Calculated properties

Formula & Symmetry & Case & Theory & Remark & Result & lab value \\
\hline
alpha-O$_2$Pt & P$\bar{3}$m1 & two-dimensional (2D) nanosheet, 4 layers & LDA & - & hole effective mass m$_h$* harmonically averaged over directions 1.602 m0 & - \\
Sn3SiC4 & P-43m & - & PBE & - & hole effective mass m$_h$* harmonically averaged over directions 0.513 m0; shear modulus (VRH average) 99.58 GPa; E$_{Hill}$ 242.4 GPa; elastic tensor component C$_{11}$ 232.5 GPa; elastic tensor component C$_{12}$ 97.98 GPa; elastic tensor component C$_{44}$ 129.6 GPa & - \\
Br$_2$Cl$_3$Cs$_3$IRb$_3$ & Cmm2 & - & LDA & doubtful & hole effective mass m$_h$* harmonically averaged over directions 1.330 m0 & - \\
GeSb$_2$Se$_4$ & R3m & - & rev-vdW-DF2 & doubtful: the gap is so narrow that the bands may be inverted & hole effective mass m$_h$* harmonically averaged over directions 0.176 m0 & - \\
In$_2$N$_4$ScY & Cm & - & PBEsol & - & hole effective mass m$_h$* harmonically averaged over directions 0.557 m0 & - \\
AlN$_4$Sc$_2$Y & Cm & - & PBEsol & doubtful: the gap is so narrow that the bands may be inverted & hole effective mass m$_h$* harmonically averaged over directions 0.466 m0 & - \\
ordered Mg$_{0.25}$Zn$_{0.75}$O & Pm & - & LDA & - & hole effective mass m$_h$* harmonically averaged over directions 0.692 m0 & - \\
Al$_2$GaPSb$_2$ & I$\bar{4}$m2 & - & PBEsol & - & hole effective mass m$_h$* harmonically averaged over directions 0.143 m0; highest zone-center phonon frequency of the computed cell 373.6 cm-1 & - \\
CsH$_6$KRbSc & F$\bar{4}$3m & - & PBEsol & - & hole effective mass m$_h$* harmonically averaged over directions 1.243 m0 & - \\
CGeO$_6$Si & P2 & - & PBE & doubtful & hole effective mass m$_h$* harmonically averaged over directions 1.738 m0 & - \\
ordered SnSe$_{0.5}$S$_{1.5}$ & P1 & - & r2SCAN & doubtful & hole effective mass m$_h$* harmonically averaged over directions 0.669 m0 & - \\
ordered Mg$_{0.5}$Hg$_{0.5}$I$_2$ & P2$_1$/m & - & PBEsol+D3(BJ) & - & hole effective mass m$_h$* harmonically averaged over directions 0.682 m0 & - \\
AgAs$_2$AuO$_6$ & C2/c & - & PBE & doubtful & hole effective mass m$_h$* harmonically averaged over directions 2.983 m0 & - \\
Si$_5$Sn & Pm & - & optB88-vdW & doubtful: the gap is so narrow that the bands may be inverted & hole effective mass m$_h$* harmonically averaged over directions 0.191 m0 & - \\
AlSb & - & - & PW91 & - & hole effective mass m$_h$* harmonically averaged over directions 0.163 m0 & hole mass = 0.39 m_e \\
BaSrZrTiO6 & Pmmm & - & mBJ & doubtful & hole effective mass m$_h$* harmonically averaged over directions 1.642 m0 & - \\
AsGaIn$_2$P$_2$ & Cm & - & PBEsol & - & hole effective mass m$_h$* harmonically averaged over directions 0.084 m0; shear modulus (VRH average) 34.65 GPa; E$_{Hill}$ 88.73 GPa; highest zone-center phonon frequency of the computed cell 334.4 cm-1; polycrystalline Poisson's ratio ν (Hill average) 0.280; H$_V$ (empirical estimate) 5.233 GPa & - \\
rhombohedral MoS$_2$ & - & two-dimensional (2D) nanosheet, 3 layers & r2SCAN & - & hole effective mass m$_h$* harmonically averaged over directions 0.727 m0 & - \\
ordered SrHf$_{0.5}$Zr$_{0.5}$SO$_2$ & I4/m & - & PBE & doubtful & hole effective mass m$_h$* harmonically averaged over directions 3.285 m0 & - \\
Y3InAlN5 & Imm2 & - & r2SCAN & - & hole effective mass m$_h$* harmonically averaged over directions 0.524 m0 & - \\
Na3LiC4 & Pmm2 & - & PBE & doubtful & hole effective mass m$_h$* harmonically averaged over directions 2.101 m0 & - \\
Al$_2$Cl$_3$F$_3$ & Fmmm & - & vdW-DF-cx & doubtful & hole effective mass m$_h$* harmonically averaged over directions 0.921 m0 & - \\
HfSnGe4Si2O16 & Cm & - & r²SCAN+rVV10 & - & hole effective mass m$_h$* harmonically averaged over directions 1.455 m0 & - \\
Ge$_3$Si$_2$Sn & Imm2 & - & LDA & doubtful: the gap is so narrow that the bands may be inverted & hole effective mass m$_h$* harmonically averaged over directions 0.086 m0 & - \\
Hf3VO8 & Cm & - & PBE & doubtful & hole effective mass m$_h$* harmonically averaged over directions 7.779 m0 & - \\
GaInS$_3$ & R3c & - & PBEsol & - & hole effective mass m$_h$* harmonically averaged over directions 0.610 m0; shear modulus (VRH average) 27.15 GPa; E$_{Hill}$ 73.77 GPa; elastic tensor component C$_{11}$ 141.1 GPa; elastic tensor component C$_{12}$ 80.81 GPa & - \\
AgPS$_3$ & C2/m & - & MS2 & doubtful & hole effective mass m$_h$* harmonically averaged over directions 1.725 m0 & - \\
ordered Mg$_{0.5}$Zn$_{0.5}$Se & P6$_3$mc & - & GLLB-SC & - & hole effective mass m$_h$* harmonically averaged over directions 0.419 m0 & - \\
4H-S$_2$Sn & P6$_3$mc & two-dimensional (2D) nanosheet, 2 layers & PBE+D3(BJ) & - & hole effective mass m$_h$* harmonically averaged over directions 0.475 m0 & - \\
ordered Sn$_{0.75}$Ge$_{0.25}$S$_{0.125}$Se$_{0.625}$Te$_{0.25}$ & Pm & - & optB88-vdW & - & hole effective mass m$_h$* harmonically averaged over directions 0.540 m0; enthalpy of mixing ΔH$_{mix}$ from the Pm end members Ge$_8$SSe$_5$Te$_2$ and Sn$_8$SSe$_5$Te$_2$ 16.24 meV/atom & - \\
ordered Ga$_{0.2}$Al$_{0.8}$P & I$\bar{4}$ & - & PBEsol & - & hole effective mass m$_h$* harmonically averaged over directions 0.309 m0 & - \\
ordered GaTe$_{0.5}$S$_{0.5}$ & R3m & - & rev-vdW-DF2 & - & hole effective mass m$_h$* harmonically averaged over directions 0.347 m0 & - \\